Simulation summary

## tetragonal Mg2PdSi2 (#127)
DFT-PBEsol results
energy of formation: -0.40 eV/atom